| Crystal | Symmetry | System | Method | ⁶⁹Ga quadrupole coupling constant [MHz] | Local spin population from Voronoi analysis [electrons] |
|---|---|---|---|---|---|
| wurtzite gallium mononitride | P6₃mc | N interstitial neighboring a substitutional Al impurity at the Ga site (Nᵢ–Al_Ga), charge 0, spin 1/2, about C1 symmetry, nucleus: Ga with 4 N at 1.91 to 1.96 Å, 4.42 Å from the atom with the most spin | DD-PBE0 on HSE06 geometries | 6.74 | 0.002 |